First-principles data

With LAK on r2SCAN geometries, we obtain for an O atom (neighbours Zn at 1.97 Å (which has 4 O), Zn at 1.98 Å (4 O), In at 2.16 Å (6 O), In at 2.18 Å (5 O); 3.59 Å from the defect) at an O vacancy (charge +1; the missing O was bonded to 2 In and 1 Zn; nearest metals In at 2.0 Å, In at 2.0 Å, Zn at 2.2 Å, Zn at 3.1 Å and Ga at 3.1 Å) in a-InGaZnO4 at a low density of 5.24 g/cm³ (remark: not checked against measurements; a learned potential made the glass; this form is never the stable one in HSE06) an oxygen-17 isotropic hyperfine coupling (HFC) of -51.8 MHz, a ¹⁷O hyperfine tensor eigenvalue closest to zero of -44.2 MHz, a ¹⁷O hyperfine tensor eigenvalue of second-largest magnitude of -44.3 MHz and a ¹⁷O hyperfine coupling A_zz (largest-magnitude principal value) of -66.9 MHz.